At the SevenNet-l3i5 (machine-learned potential) level, substitutional platinum on the nickel site (site 2 of 3) in tetragonal Al4CuNi3 (space group P4/mmm, tetragonal) (sublattice concentration 1/12) (remark: doubtful: it relaxed to a cell whose proportions differ from the given one's by over 8%) shows a substitution energy of -0.55 eV.
According to SevenNet-l3i5 (machine-learned potential), substitutional nitrogen on the oxygen site in rhombohedral COY2 (space group R-3m, rhombohedral) (sublattice concentration 1/7) has a substitution energy of 3.27 eV.
According to PW91, substitutional carbon on the nitrogen site (site 2 of 2) in trigonal B3N2P (space group P3m1, trigonal) (sublattice concentration 1/8) (remark: doubtful: it includes the strain energy of another functional's geometry) has a substitution energy of 0.82 eV.
At the PBE level, substitutional sulfur on the nitrogen site (site 1 of 3) in rhombohedral CN3Zr6 (space group R3, rhombohedral) (sublattice concentration 1/9) shows a substitution energy of 0.92 eV.